{"formula": "5-cation-layer unsupported (011) slab of polar Pmn2_1 HfO2", "case": "indexed on a 3.4 × 5.1 × 3.8 Å cell, at -3% biaxial strain, bare, faces named by its polarization as cut", "xc": "r2SCAN+rVV10", "remark": "not checked against measurements", "in-plane stress along the cell's 6.61 Å edge (of the equally strained bulk crystal, positive if tensile) [GPa]": -12.44, "in-plane stress perpendicular to the cell's 6.61 Å edge (of the equally strained bulk crystal, positive if tensile) [GPa]": -16.50, "in-plane shear stress magnitude along the cell's 6.61 Å edge (of the equally strained bulk crystal) [GPa]": 0.01}